Calculated properties

## monoclinic cobalt diantimonide [P21/c, monoclinic], -0.5% uniaxial strain along [100]
PBE results
average DOS within approximately ±0.4 eV of the Fermi level: 0.307 states/eV per atom
strain energy: 0.295 meV/atom
uniaxial stress (+ tensile, − compressive): -0.793 GPa

## WTiS4 [Imma, orthorhombic], at 15 GPa
r2SCAN results
remark: doubtful: the average over energy may be far from the value at the Fermi level itself, and can even change the other way
average DOS within approximately ±0.4 eV of the Fermi level: 0.420 states/eV per atom

## Ni4Cu5Sn3 [P3m1]
PBE results
average DOS within approximately ±0.4 eV of the Fermi level: 0.435 states/eV per atom

## NbW3S7Se [Pm, monoclinic], +2% biaxial strain in the (001) plane, other dimensions held
GFN1-xTB (tight binding) results
remark: doubtful: the average over energy may be far from the value at the Fermi level itself, and can even change the other way
average DOS within approximately ±0.4 eV of the Fermi level: 0.335 states/eV per atom